Calculated properties

Compound & Space group & Case & Method & Remark & Specific surface energy [J/m²] \\
\hline
Sn$_2$SrTe$_3$(110) surface & Pmc2$_1$ & 8.0-Å-thick slab & r2SCAN & - & 0.3 \\
Sn$_2$MgSb$_2$(100) surface & Cmc2$_1$ & 9.5-Å-thick slab & PBEsol & - & 0.5 \\
Sc4RuAg3 & P4/mmm & (110) surface, 6.9 Å film & HSE06 & doubtful: it includes the strain energy of another functional's geometry & 1.4 \\
Al$_3$CuRu$_2$(100) surface & P4/nmm & 8.5-Å-thick slab & r2SCAN & - & 2.0 \\
NiZrHf$_2$(001) surface & Pnma & 8.6-Å-thick slab & PBEsol & - & 2.1 \\
Pd5Se & C2/m & (010) surface, 4.3 Å film & HISS & doubtful: it includes the strain energy of another functional's geometry & 0.9 \\
La$_2$Mg(110) surface & P4/mmm & 5.3-Å-thick slab & PET-OMat-S (machine-learned potential) & - & 0.6 \\
In$_6$Rh$_4$La(001) surface & I-42m & 14.9-Å-thick slab & r2SCAN & - & 1.2 \\